r2SCAN+rVV10 predicts that C₁₃H₂₂B₂N₂Zn (space group P1̄, #2) has a second-order elastic constant C44 of 2.0 GPa, a second-order elastic constant C55 of 6.2 GPa, a second-order elastic constant C66 of 5.1 GPa, a second-order elastic constant C14 of 0.1 GPa, a second-order elastic constant C15 of -0.1 GPa and a second-order elastic constant C16 of -0.3 GPa.